DFT results

Within hybrid DFT (HSE06), a (0001)-oriented surface of hexagonal CdO (space group P6_3/mmc) (film 11.8 angstroms in thickness) is found to have a mean NN distance of 2.227 Å, a film thickness t from the outermost nuclear positions of 9.517 Å and a minimum atomic pair distance r_min of 2.227 Å.
A (10-10)-oriented surface of trigonal Pb2S2SnTe (space group P-3m1) (film 11.1 angstroms in thickness) was studied in hybrid DFT (HSE06), where its mean NN distance equals 2.775 Å, its film thickness t from the outermost nuclear positions equals 9.387 Å and its minimum atomic pair distance r_min equals 2.666 Å.
Within DFT (r2SCAN), a (010)-oriented surface of orthorhombic Al2HfPd8 (space group Immm) (film 10.3 angstroms in thickness) is found to have a mean NN distance of 2.586 Å, a film thickness t from the outermost nuclear positions of 9.511 Å and a minimum atomic pair distance r_min of 2.467 Å.
A (101)-oriented surface of tetragonal Ba5CaMg4 (space group P4/mmm) (film 12.7 angstroms in thickness) was studied in DFT (r2SCAN), where its mean NN distance equals 3.724 Å, its film thickness t from the outermost nuclear positions equals 12.32 Å and its minimum atomic pair distance r_min equals 3.277 Å.
A 2D sheet of rhombohedral Br3Y (space group R-3) (thickness of 3 layers) was studied in r2SCAN+D3(BJ), where its mean NN distance equals 2.797 Å, its out-of-plane distance between the outermost atoms equals 15.92 Å and its average spacing between adjacent layers equals 6.365 Å.
Within DFT (PBEsol), a (010)-oriented surface of orthorhombic SeSnTe (space group Pnma) (film 8.0 angstroms in thickness) is found to have a mean NN distance of 2.681 Å, a film thickness t from the outermost nuclear positions of 6.314 Å and a minimum atomic pair distance r_min of 2.577 Å.
A (11-20)-oriented surface of rhombohedral AlBN2 (space group R3m) (film 7.1 angstroms in thickness) was studied in hybrid DFT (HSE06), where its mean NN distance equals 1.588 Å, its film thickness t from the outermost nuclear positions equals 5.942 Å and its minimum atomic pair distance r_min equals 1.450 Å.
Within DFT (r2SCAN), a (100)-oriented surface of tetragonal NiPd2 (space group I4/mmm) (film 6.8 angstroms in thickness) is found to have a mean NN distance of 2.511 Å, a film thickness t from the outermost nuclear positions of 5.369 Å and a minimum atomic pair distance r_min of 2.487 Å.
A (101)-oriented surface of tetragonal CaIrTa (space group P4/nmm) (film 15.0 angstroms in thickness) was studied in DFT (r2SCAN), where its mean NN distance equals 2.744 Å, its film thickness t from the outermost nuclear positions equals 14.16 Å and its minimum atomic pair distance r_min equals 2.412 Å.
A film with its surfaces parallel to the (001) planes of Pd8PtSn2 (≈12-Å-thick layer with the outermost Pd substituted by Cu, indices in the ordered crystal's lattice basis) was studied in DFT (PBEsol), where its mean NN distance equals 2.601 Å, its out-of-plane distance between the outermost atoms equals 10.07 Å and its dNN between a substituted site and the rest of the film equals 2.527 Å.
A (010)-oriented surface of MoPt2-type Pt2W (film 7.9 angstroms in thickness) was studied in DFT (r2SCAN), where its mean NN distance equals 2.696 Å, its film thickness t from the outermost nuclear positions equals 5.899 Å and its minimum atomic pair distance r_min equals 2.679 Å.
Within DFT (PBEsol), a (101)-oriented surface of tetragonal InPd4Y5 (space group P4/mmm) (film 10.3 angstroms in thickness) is found to have a mean NN distance of 2.896 Å, a film thickness t from the outermost nuclear positions of 9.501 Å and a minimum atomic pair distance r_min of 2.794 Å.
A (10-11)-oriented surface of rhombohedral Mn3Sn2 (space group R-3m) (film 8.9 angstroms in thickness) was studied in DFT (PBEsol) (remark: not the ground state; doubtful), where its mean NN distance equals 2.461 Å and its film thickness t from the outermost nuclear positions equals 8.352 Å.
A (101)-oriented surface of tetragonal Cs2Ga3 (space group I4/mmm) (film 17.3 angstroms in thickness) was studied in DFT (r2SCAN), where its mean NN distance equals 3.047 Å, its film thickness t from the outermost nuclear positions equals 17.23 Å and its minimum atomic pair distance r_min equals 2.535 Å.
A (11-20)-oriented surface of rhombohedral CCdN2 (space group R-3m) (film 8.8 angstroms in thickness) was studied in hybrid DFT (HSE06), where its mean NN distance equals 1.485 Å, its film thickness t from the outermost nuclear positions equals 7.107 Å and its minimum atomic pair distance r_min equals 1.220 Å.
Within DFT (r2SCAN), the (11-20) surface of Ti2GaC MAX phase (space group P63/mmc) (4.6 Å film) is found to have a mean NN distance of 2.202 Å, a film thickness t from the outermost nuclear positions of 2.908 Å and a minimum atomic pair distance r_min of 2.009 Å.
A 2D sheet of 16H polytype of CdI2 (space group P6_3mc) (thickness of 2 layers) was studied in HSE06+D3, where its mean NN distance equals 3.002 Å, its out-of-plane distance between the outermost atoms equals 10.44 Å and its average spacing between adjacent layers equals 7.021 Å.
A (100)-oriented surface of tetragonal AlGa2LaMg (space group I-4m2) (film 8.6 angstroms in thickness) was studied in DFT (r2SCAN), where its mean NN distance equals 2.728 Å, its film thickness t from the outermost nuclear positions equals 7.224 Å and its minimum atomic pair distance r_min equals 2.525 Å.
Within DFT (r2SCAN), a (001)-oriented surface of orthorhombic Pt3Ti2 (space group Cmcm) (film 9.2 angstroms in thickness) is found to have a mean NN distance of 2.581 Å, a film thickness t from the outermost nuclear positions of 6.898 Å and a minimum atomic pair distance r_min of 2.563 Å.
Within DFT (PBEsol), a (11-20)-oriented surface of rhombohedral NiO2Pt (space group R-3m) (film 4.3 angstroms in thickness) (remark: not the ground state) is found to have a mean NN distance of 1.885 Å, a film thickness t from the outermost nuclear positions of 2.827 Å and a minimum atomic pair distance r_min of 1.862 Å.
A film with its surfaces parallel to the (10-10) planes of Bi2PTi6 (≈12-Å-thick layer with the outermost Ti substituted by Zr, indices in the ordered crystal's lattice basis) was studied in DFT (PBEsol), where its mean NN distance equals 2.575 Å, its out-of-plane distance between the outermost atoms equals 10.84 Å and its dNN between a substituted site and the rest of the film equals 2.613 Å.
A (11-20)-oriented surface of rhombohedral BaGePtSr (space group R3m) (film 8.8 angstroms in thickness) was studied in DFT (r2SCAN), where its mean NN distance equals 2.800 Å, its film thickness t from the outermost nuclear positions equals 7.012 Å and its minimum atomic pair distance r_min equals 2.476 Å.
The (11-20) surface of RbNdO2 (space group R-3m) (3.6 Å film) was studied in DFT (PBEsol), where its mean NN distance equals 2.287 Å, its film thickness t from the outermost nuclear positions equals 2.216 Å and its minimum atomic pair distance r_min equals 2.135 Å.
Within DFT (r2SCAN), a (11-20)-oriented surface of rhombohedral CN3Nb3Ti (space group R3m) (film 4.6 angstroms in thickness) is found to have a mean NN distance of 2.044 Å, a film thickness t from the outermost nuclear positions of 3.237 Å and a minimum atomic pair distance r_min of 1.981 Å.
A (100)-oriented surface of tetragonal MnPt2Zr (space group I4/mmm) (film 12.0 angstroms in thickness) was studied in DFT (r2SCAN), where its mean NN distance equals 2.777 Å, its film thickness t from the outermost nuclear positions equals 10.97 Å and its minimum atomic pair distance r_min equals 2.679 Å.
A (100)-oriented surface of monoclinic InSe3Y (space group P2_1/m) (film 7.0 angstroms in thickness) was studied in DFT (r2SCAN), where its mean NN distance equals 2.627 Å, its film thickness t from the outermost nuclear positions equals 5.073 Å and its minimum atomic pair distance r_min equals 2.525 Å.
Within hybrid DFT (HSE06), the (010) surface of In4AlP2Sb3 (space group Cm) (4.4 Å film) is found to have a mean NN distance of 2.524 Å, a film thickness t from the outermost nuclear positions of 3.356 Å and a minimum atomic pair distance r_min of 2.287 Å.
A film with its surfaces parallel to the (100) planes of Au2InSn (approximately 8 Å in thickness, {11-20}-oriented in the parent hexagonal frame, antimony in place of the outermost indium) was studied in DFT (PBEsol), where its mean NN distance equals 2.792 Å, its out-of-plane distance between the outermost atoms equals 6.797 Å and its dNN between a substituted site and the rest of the film equals 2.792 Å.
A (100)-oriented surface of tetragonal Cd3S3Te2Zn2 (space group I-4m2) (film 8.4 angstroms in thickness) was studied in hybrid DFT (HSE06), where its mean NN distance equals 2.474 Å, its film thickness t from the outermost nuclear positions equals 7.372 Å and its minimum atomic pair distance r_min equals 2.295 Å.
Within DFT (PBEsol), a film with its surfaces parallel to the (100) planes of AgAl (approximately 9 Å thick, {110} in cubic notation, with indium replacing the outermost aluminum) is found to have a mean NN distance of 2.759 Å, an out-of-plane distance between the outermost atoms of 7.963 Å and a dNN between a substituted site and the rest of the film of 3.024 Å.
A (11-20)-oriented surface of trigonal AcBi2Li3 (space group P-3m1) (film 4.8 angstroms in thickness) was studied in hybrid DFT (HSE06), where its mean NN distance equals 2.849 Å, its film thickness t from the outermost nuclear positions equals 2.771 Å and its minimum atomic pair distance r_min equals 2.712 Å.
A (11-20)-oriented surface of rhombohedral Br3InSn (space group R-3) (film 7.8 angstroms in thickness) was studied in DFT (PBEsol), where its mean NN distance equals 2.799 Å, its film thickness t from the outermost nuclear positions equals 6.014 Å and its minimum atomic pair distance r_min equals 2.711 Å.